Computed values

When Au₄Sn [I4/m, No. 87] is calculated with DFT-PBEsol, the average DOS within approximately ±0.4 eV of the Fermi level is 0.303 states/eV per atom and the maximum phonon frequency at Γ (simulation cell) is 122.7 cm-1.
When Ca2ThS4 [Cmmm] (-1.5% uniaxial strain along [001]) is calculated with MS-PBEl, the cell volume per atom is 28.2 Å^3/atom.
When KCu₃O₂ [P3̄m1, No. 164] is calculated with MACE-MPA-0 (machine-learned potential), the elastic constant C44 is 8.59 GPa, the Poisson's ratio (Voigt–Reuss–Hill average) is 0.358, the longitudinal sound velocity vl (polycrystalline) is 3.566 km s⁻¹, the vt (polycrystal) is 1.675 km s⁻¹ and the elastic Debye temperature θD is 208.9 K.
When BaCuSb [Cmcm, No. 63] is calculated with DFT-HSE06, the cell volume per atom is 29.4 Å^3/atom.
When MnSi₂ [P6₄22, No. 181] is calculated with DFT-r2SCAN, the cell volume per atom is 11.5 Å^3/atom.
We ran DFT-PBEsol on MgZr3Pt2CuAl2 [Amm2] (remark: without LO-TO splitting) and found that its highest-frequency Γ mode without LO–TO splitting is 307 cm-1.
When LiCdPTe4 [I-4] (-2.4% uniaxial strain along [110]) is calculated with DFT-HSE06 (remark: without LO-TO splitting), the highest-frequency Γ mode without LO–TO splitting is 375 cm-1.
We ran LDA (VWN) on alpha-NbPd₃ and found that its calculated band gap is 0.00 eV.
We ran PET-OMAD-S (machine-learned potential) on SnSi₂Ge₃ [Cm, No. 8] ((001) biaxial strain, ε = -2%) (remark: without LO-TO splitting) and found that its highest-frequency Γ mode without LO–TO splitting is 466 cm-1.
When PdSiS3 [C2/m] (-2.25% uniaxial strain along [010], other dimensions held) is calculated with rVV10, the min. optical phonon freq. at Γ (imag. as negative) is 54.69 cm-1.
When LiIn₂AlCl₆ [Fm3̄m, No. 225] is calculated with DFT-PBEsol, the average ε∞ is 4.426, the static refractive index n(0) averaged over directions is 2.104, the birefringence (ne − no) is 0.000 and the min. optical phonon freq. at Γ (imag. as negative) is -28.35 cm-1.
When CoGe [P6/mmm, No. 191] is calculated with DFT-r2SCAN, the average DOS within approximately ±0.2 eV of the Fermi level is 0.371 states/eV per atom.
When PdAgSn₄ [P4/mmm, No. 123] is calculated with DFT-r2SCAN, the electron-phonon resistivity at 300 K is 18.0 μΩ·cm.
When Mg₂ScPd₃ [P4/mmm, No. 123] is calculated with PET-OMAD-S (machine-learned potential), the elastic constant C44 is 52.56 GPa and the Poisson's ratio (Voigt–Reuss–Hill average) is 0.369.
We ran r2SCAN+D3(BJ) on La₂Sc₂InN₅ [R3m, No. 160] (remark: doubtful) and found that its direction-averaged hole mass mh (harmonic mean) is 0.877 m₀.
When Y₂Pt₂Zn [Immm, No. 71] is calculated with DFT (LDA) (remark: doubtful: it includes the strain energy of another functional's geometry), the ΔHf is -1.02 eV atom⁻¹.